When Ti4TaN5 (P63/mmc) is calculated with DFT (r2SCAN), the volume is 9.7 A^3/atom.
We ran r2SCAN+rVV10 on half-Heusler IrNbGe and found that its volumetric mass density is 11.16 g/cm3, its energy above the lowest-energy combination of other phases is -172 meV atom⁻¹ and its atomization energy per atom is 6.85 eV/atom.